r2SCAN+rVV10 gives PdBa₃P₄ [Immm, no. 71] a plasma frequency of 1.31 eV, a rms Fermi velocity of 2.79 ×10⁵ m/s, a resistivity times mean free path of 85.9 ×10⁻¹⁶ Ω m², a lowest plasma frequency of 0.55 eV, a highest plasma frequency of 1.92 eV and a resistivity times mean free path along best axis of 44.3 ×10⁻¹⁶ Ω m².
DFT-r2SCAN gives CoCrY₂Si₂C [Cm, no. 8] a plasma frequency of 1.78 eV, a rms Fermi velocity of 2.21 ×10⁵ m/s, a resistivity times mean free path of 40.0 ×10⁻¹⁶ Ω m², a lowest plasma frequency of 1.38 eV, a highest plasma frequency of 2.20 eV and a resistivity times mean free path along best axis of 26.6 ×10⁻¹⁶ Ω m².